Formula & Space group & System & Functional & Remark & Result \\
\hline
RuCu$_{3}$ & Pm$\bar{3}$m, no. 221 & - & r2SCAN & - & electron-phonon interaction constant lambda 0.390; electronic mean free path at T = 300 K 4.361 nm \\
BaCd$_{2}$ & Fd$\bar{3}$m, no. 227 & in the unit cell of BaIn$_{2}$ & PBEsol & - & electron-phonon interaction constant lambda 1.423; electronic mean free path at T = 300 K 1.696 nm \\
Pd$_{3}$Si & C2/m, no. 12 & - & PBEsol & - & electron-phonon interaction constant lambda 0.121; electronic mean free path at T = 300 K 19.07 nm \\
Mo3Al5 & Cmmm & on the lattice of Ta3Al5 & PBEsol & - & electron-phonon interaction constant lambda 1.030; electronic mean free path at T = 300 K 1.518 nm \\
ScRhCu$_{2}$ & P4/mmm, no. 123 & - & r2SCAN & doubtful & electron-phonon interaction constant lambda 0.107 \\
ordered Hf$_{0.5}$Zr$_{1.5}$CN & Pmmm, no. 47 & - & r2SCAN & - & electron-phonon interaction constant lambda 0.480; electronic mean free path at T = 300 K 8.801 nm \\
LiAl3 & Cmmm & - & r2SCAN & - & electron-phonon interaction constant lambda 0.522; electronic mean free path at T = 300 K 13.31 nm \\
TaW2Ru & Pm & - & r2SCAN & - & electron-phonon interaction constant lambda 0.953; electronic mean free path at T = 300 K 3.154 nm \\
WNbC$_{2}$ & Amm2, no. 38 & - & PBEsol & - & electron-phonon interaction constant lambda 0.647; electronic mean free path at T = 300 K 3.525 nm \\
Heusler LuCu2In & Fm-3m & - & r2SCAN & - & electron-phonon interaction constant lambda 0.326; electronic mean free path at T = 300 K 10.35 nm \\
Ru3RhAl4 & Cmmm & - & r2SCAN & - & electron-phonon interaction constant lambda 0.321; electronic mean free path at T = 300 K 10.23 nm \\
MgScZn2 & Fm-3m & - & r2SCAN & - & electron-phonon interaction constant lambda 0.262; electronic mean free path at T = 300 K 13.10 nm \\